DFT results

Task: estimate the r²SCAN, averaged at 300 K result for BeIn2S4 in I-4.
Answer: mean hole effective mass mh* 0.89 m_e

Q: What does r²SCAN, averaged at 300 K give for NiTiN2 in I41/amd?
A: The mean hole effective mass mh* is 0.75 m_e.

Q: What does r²SCAN+rVV10, averaged at 300 K give for HgTlSi5As3 in R3m?
A: The mean hole effective mass mh* is 1.33 m_e.